First-principles data

Crystal, Space group, Functional, Remark, Energy of mixing from SnTe and SrTe in the Fm-3m structure [meV/atom]
SrSnTe2, P4/mmm, PET-OMAD-S (machine-learned potential), doubtful: the cell and its end members may not have kept one structure, 23.64